At the PET-OMat-S (machine-learned potential) level, Cu2CsCl3 (Cmcm) shows a lowest q = 0 optical phonon frequency ν_opt (minus sign if imaginary) of -59.42 cm-1.
At the GGA-PBEsol level, AlHf3C2 MAX phase shows a lowest q = 0 optical phonon frequency ν_opt (minus sign if imaginary) of 42.21 cm-1.
At the GFN1-xTB (tight binding) level, MoWS2Se2 (Pm) ((001) biaxial strain, ε = -4.5%) (remark: doubtful: it relaxed to a cell whose proportions differ from the given one's by over 8%) shows a lowest q = 0 optical phonon frequency ν_opt (minus sign if imaginary) of 117.6 cm-1.
According to PET-OMAD-S (machine-learned potential), ZnGa (P-6m2) (lattice parameters set to CdZn values) (remark: doubtful: it relaxed to a cell whose proportions differ from the given one's by over 8%) has a lowest q = 0 optical phonon frequency ν_opt (minus sign if imaginary) of -32.69 cm-1.
At the MACE-MPA-0 (machine-learned potential) level, Cu7NaO4 (C2/m) shows a lowest q = 0 optical phonon frequency ν_opt (minus sign if imaginary) of 37.18 cm-1.
According to GGA-PBE, Zn2CdMgTe4 (P3m1) has a lowest q = 0 optical phonon frequency ν_opt (minus sign if imaginary) of 25.56 cm-1.
At the PET-OMAD-S (machine-learned potential) level, SnIn3 (Cmmm) ((010) biaxial strain, ε = -0.75%) (remark: doubtful: it relaxed to a cell whose proportions differ from the given one's by over 8%) shows a lowest q = 0 optical phonon frequency ν_opt (minus sign if imaginary) of 20.28 cm-1.
According to GFN1-xTB (tight binding), Ti2CN (P4/mmm) (+1.6% [100] uniaxial strain, lateral dimensions fixed) has a lowest q = 0 optical phonon frequency ν_opt (minus sign if imaginary) of 222.5 cm-1.
At the PET-OMAD-S+D3(BJ) (machine-learned potential) level, GeHf5N8 (Pm) shows a lowest q = 0 optical phonon frequency ν_opt (minus sign if imaginary) of 70.29 cm-1.
According to r2SCAN meta-GGA, Ge2STe (P4/mmm) has a lowest q = 0 optical phonon frequency ν_opt (minus sign if imaginary) of -176.7 cm-1.
At the MACE-MPA-0 (machine-learned potential) level, NbZrO4 (P-4m2) shows a lowest q = 0 optical phonon frequency ν_opt (minus sign if imaginary) of 39.54 cm-1.
At the MACE-MPA-0 (machine-learned potential) level, a freestanding sheet of MoWS4 (lattice parameters set to WMoSe4 values) shows a lowest q = 0 optical phonon frequency ν_opt (minus sign if imaginary) of 123.0 cm-1.
At the GFN1-xTB (tight binding) level, CuPt-ordered GaInP2 (R3m) (+0.5% uniaxial strain parallel to [0001]) shows a lowest q = 0 optical phonon frequency ν_opt (minus sign if imaginary) of 54.55 cm-1.
At the GGA-PBEsol level, Al3Co (P4/mmm) ((001) biaxial strain, ε = +2.4%) shows a lowest q = 0 optical phonon frequency ν_opt (minus sign if imaginary) of 109.4 cm-1.
According to GGA-PBE, cubic strontium titanium trioxide has a lowest q = 0 optical phonon frequency ν_opt (minus sign if imaginary) of -135.1 cm-1.
At the PBE+D3(BJ) level, PtZrSe4 (P2/m) shows a lowest q = 0 optical phonon frequency ν_opt (minus sign if imaginary) of -115.8 cm-1.